Computed values

HSEsol predicts that monoclinic HfIn8Sc7Se16 [C2/m] has a formation energy of -1.29 eV per atom.

DFT-r2SCAN gives rhombohedral ScTlTe2 [R-3m] a formation energy of -1.09 eV per atom.

DFT-r2SCAN gives hexagonal In3Ni2Sc3 [P-62m] a formation energy of -0.53 eV per atom.

DFT-r2SCAN gives tetragonal CoFe4B2P [I4/mcm] a formation energy of -0.26 eV per atom.

DFT-r2SCAN predicts that tetragonal In2Ba3O6 [I4/mmm] has a formation energy of -2.41 eV per atom.

As measured, As2SO6 (phase not stated) has a formation enthalpy of -1194.3 kJ/mol (298.15 K). r2SCAN+rVV10 predicts that As2SO6 [P21212] has a formation energy of -1.33 eV per atom.

DFT-r2SCAN gives AlTaN2 [P63/mmc] a formation energy of -1.38 eV per atom.

DFT-r2SCAN predicts that tetragonal Ga2SiS [P-4m2] has a formation energy of -0.31 eV per atom.

r2SCAN+U gives Li4Mn3Ti2O10 [P-1] a formation energy of -2.49 eV per atom.

r2SCAN+rVV10 predicts that Sr2NbMoO6 [C2/m] has a formation energy of -2.98 eV per atom.

r2SCAN+rVV10 predicts that BaAg4Te3 [P4/mmm] has a formation energy of -0.56 eV per atom.

DFT-r2SCAN predicts that ZrRuTe [F-43m] has a formation energy of -0.83 eV per atom.

DFT-r2SCAN gives orthorhombic Zn2BaO3 [Immm] a formation energy of -2.00 eV per atom.

r2SCAN+rVV10 gives tetragonal Bi3Tb4Te [I4/mmm] a formation energy of -1.29 eV per atom.

DFT-r2SCAN predicts that orthorhombic SnCo2Er2 [Cmmm] has a formation energy of -0.45 eV per atom.

DFT-r2SCAN predicts that tetragonal Co2O5P [I41/amd] has a formation energy of -1.75 eV per atom.